Calculations on hexagonal YSeH in No. 187 with PBEsol (remark: without LO-TO splitting) yield a highest Γ-point phonon frequency of 1117 cm^-1.
With SevenNet-l3i5 (machine-learned potential), we obtain for tetragonal MoW3O12 in No. 75 a V/N of 14 A^3/atom.
With PBEsol, we obtain for CdZn2S2Te in Imm2 a calculated bandgap energy of 0.4 eV.
Calculations on tetragonal Sb2S in No. 129 (same cell size and shape as Sb2Se) with PBE+D3(BJ) yield an average distance from each atom to its closest neighbor of 2.863 Å and a mean distance between the sulfur site and the 4 closest atoms of 2.766 Å.